r2SCAN on r2SCAN+rVV10 geometries run on bare (111)-oriented iridium surface, Br atom (bonded to Si) of intact adsorbed SiBr4, adsorbed at an areal density of 0.98/nm² (remark: at best metastable, as a reacted form is lower; a charge-transfer final state, so the main line may lie higher) finished: atoms-in-molecules (AIM) charge on Br with the core vacancy present and its charge counted = -0.01 e, Bader electrons gained by the adsorbate upon core-hole creation (overestimates the charge transfer) = 0.78
r2SCAN meta-GGA run on TiSi2 in Cmcm, Br trapped at a vacancy of Ti, Br next to 8 Si finished: QTAIM atomic charge q(Br) = -0.87 e, Br Bader volume = 19.2 Å3
r2SCAN meta-GGA run on an extra Br atom in amorphous Ti35Si22N43, in one cell, at the most stable site, with nearby atoms Ti 2.52, Ti 2.63, Ti 2.69, Ti 2.71 Å away (remark: a most stable site has a host atom moved to another place, and a lower one may have been missed; a learned potential made the glass) finished: Bader charge QB of bromine = -0.66 e, estimated partial volume per Br atom = 26.4 Å3, ΔM on Br incorporation = -0.63 μ_B, largest displacement magnitude among host atoms (on N) = 4.26 Å
r2SCAN on r2SCAN+rVV10 geometries run on bare, unpassivated (0001) surface of the α polymorph of Al2O3, Br atom (bonded to Ti, and to Al of the surface; Br-Ti 2.77 Å, Br-surface Al 2.39 Å; one of 2 alike) of intact adsorbed TiBr4, adsorbed at an areal density of 0.73/nm² (remark: partly dissociated, with a bond stretched by over 18%) finished: Bader effective charge of bromine in the ground state = -0.69 e, atoms-in-molecules (AIM) charge on Br with the core vacancy present and its charge counted = 0.02 e, Bader electrons gained by the adsorbate upon core-hole creation (overestimates the charge transfer) = 0.22